With PBEsol, we obtain for Ge3SnC4 in Pm an enthalpy of formation of 0.8 eV per atom.
With PBEsol, we obtain for CaInAlGe2 in P3m1 an enthalpy of formation of -0.3 eV per atom.
Calculations on Be2Hg2Zn3Te7 in R3m with r²SCAN yield an enthalpy of formation of -0.4 eV per atom.
With SevenNet-0+D3(BJ) (machine-learned potential), we obtain for InNbO4 in P2/c an enthalpy of formation of -2.2 eV per atom.
With r2SCAN+SOC, we obtain for LaHfPd2 in P4/mmm an enthalpy of formation of -0.7 eV per atom.
With PET-MAD-S 1.6 (machine-learned potential), we obtain for Ti6PdCd in Pm-3 an enthalpy of formation of -0.2 eV per atom.
With MS2, we obtain for SrMgO2 in I41/amd (remark: doubtful: it includes the strain energy of another functional's geometry) an enthalpy of formation of -2.7 eV per atom.
Calculations on BeCu2PbSe4 in I-42m with PET-OMAD-S (machine-learned potential) yield an enthalpy of formation of -0.3 eV per atom.
Calculations on ZrMoWO8 in P3m1 with r2SCAN+D3(BJ) yield an enthalpy of formation of -2.6 eV per atom.
With PBEsol, we obtain for LiSr2NTe in P4/mmm an enthalpy of formation of -1.1 eV per atom.
With PBEsol+D3(BJ), we obtain for HgGaAlTeS2Se in P1 an enthalpy of formation of -0.7 eV per atom.
Calculations on Ga2PSb in I-42d with HSE06 yield an enthalpy of formation of -0.3 eV per atom.
With r²SCAN, we obtain for NaAlSi in P-6m2 an enthalpy of formation of 0.0 eV per atom.
With PBEsol, we obtain for Cu10AgAu in C2/m an enthalpy of formation of 0.0 eV per atom.
With LDA, we obtain for Cu2MnSnTeSe3 in Cm (remark: doubtful: it includes the strain energy of another functional's geometry) an enthalpy of formation of -0.1 eV per atom.
With PBEsol, we obtain for RhPS in P213 an enthalpy of formation of -0.9 eV per atom.